DFT results

Q: What does r²SCAN+SOC give for Cr3Ni12Al in P4/mmm, No. 123?
A: The magnetic anisotropy constant is 0.093 MJ/m³, the magnetic anisotropy energy is 0.034 meV per magnetic atom, the magnetic anisotropy field is 0.62 T, the magnetic hardness parameter is 0.91 and the bound on the energy product is 28 kJ/m³.

Task: estimate the DFT (r2SCAN) result for La2Mg4IrAu in Amm2, No. 38.
Answer: quadrupole coupling size (Au) 357 MHz and highest NQR line (Au) 189 MHz

Q: What does r²SCAN+SOC give for Rh4Pt8In in C2/m, No. 12?
A: The orbital moments (spins along [1 0 −0.52], In) is -0.003 μB and the orbital moments (spins along b, In) is -0.003 μB.

Q: What does r²SCAN+rVV10 give for Cs2IrBrCl5 in I4mm, No. 107?
A: The mean Bader basin volume (Cs) is 34.8 Å³, the mean Bader basin volume (Ir) is 14.3 Å³, the mean Bader basin volume (Br) is 33.0 Å³ and the mean Bader basin volume (Cl) is 29.3 Å³.

Q: What does DFT (r2SCAN) give for RaFeAsO in P4/nmm, No. 129?
A: The quadrupole coupling size (As) is 31.1 MHz, the highest NQR line (As) is 15.6 MHz, the field gradient Vzz (O) is -0.51 ×10²¹ V/m², the field gradient's asymmetry (O) is 0.00, the quadrupole coupling size (O) is 0.314 MHz and the highest NQR line (O) is 0.094 MHz.

Q: What does r²SCAN with HSE06 band edges give for titanium on the niobium site in GeNb2O6 in Cc, No. 9 (site 4a at 0.16 0.25 0.38, in the growth that favours it most)?
A: The formation energy with Fermi level at valence band top (charge 0) is 1.30 eV and the formation energy with Fermi level at valence band top (charge -1) is 2.07 eV.

Task: estimate the DFT (r2SCAN) result for SmCoC2 in Amm2, No. 38.
Answer: formation energy -0.34 eV/atom

Q: What does DFT (r2SCAN) give for Sr6MgPd in Amm2?
A: The log moment slope with log volume is 0.30.

Q: What does HSE06+SOC give for electron transport in Al5C3N in P6_3/mmc, No. 194?
A: The Seebeck coefficient at 600 K (doping 1e+18 per cm³) is -564 μV/K, the Seebeck coefficient at 600 K (doping 1e+19 per cm³) is -367 μV/K and the Seebeck coefficient at 600 K (doping 1e+20 per cm³) is -183 μV/K.

Task: estimate the DFT (r2SCAN) result for Mo2IrB2 in Pnnm, No. 58.
Answer: field gradient Vzz (Ir) -4.11 ×10²¹ V/m², field gradient's asymmetry (Ir) 0.07, quadrupole coupling size (Ir) 81.2 MHz and highest NQR line (Ir) 40.6 MHz

Q: What does r²SCAN+rVV10 give for Ag2HgSiTeSe3 in Cm, No. 8?
A: The field gradient's asymmetry (Si) is 0.72.

Q: What does DFT (r2SCAN) give for Ce2RuRh3P4 in P-4m2, No. 115?
A: The mean Bader basin volume (Ce) is 18.6 Å³, the mean Bader basin volume (Ru) is 16.8 Å³, the mean Bader basin volume (Rh) is 16.4 Å³ and the mean Bader basin volume (P) is 15.2 Å³.